In₂Si₂O₇ (indium pyrosilicate) (space group Fd3̄m); DFT (r2SCAN); mean electron effective mass: 0.31 electron masses